InAl2B2N5 (space group Imm2) | LDA | computed bandgap energy 2.14 eV
Zr4S5Te3 (space group P3m1) | HSE06+D3(BJ) | computed bandgap energy 0.00 eV